Calculated properties

formula & case & functional & result \\
\hline
α-cristobalite SiO$_{2}$(101) surface with 4.9 single silanol groups/nm² & reaction O-Si(NMe2)3* + H2O → O-Si(NMe2)2(OH)* + HNMe2 (co-reactant's ligand exchange; following O-H* + Si(NMe2)4 → O-Si(NMe2)3* + HNMe2; the grafted Si is bonded to one O of the surface), 1.63 nm² surface cell & r2SCAN+rVV10 & zero-point correction to the barrier height measured from the adsorbed reactants 0.00 eV; ΔZPE (separated reactants → transition state) 0.10 eV; zero-point energy correction to the adsorption energy before reaction 0.10 eV; ZPE correction to the reaction energy from separated reactants to separated products 0.08 eV \\
otherwise H-passivated Ge(001)-2×1 surface & reaction Si2H5* + H* → SiH2* + SiH4(g) (elimination from an adsorbed fragment; the group's SiH3 leaves with the other site's H, and its Si atom bonds to that site) at the two atoms of one dimer (Ge-Si2H5 and Ge-H), surface cell area 2.56 nm² & r2SCAN+rVV10 & zero-point correction to the activation barrier -0.09 eV; zero-point vibrational energy (ZPVE) correction to the reaction energy for forming the separated products -0.04 eV \\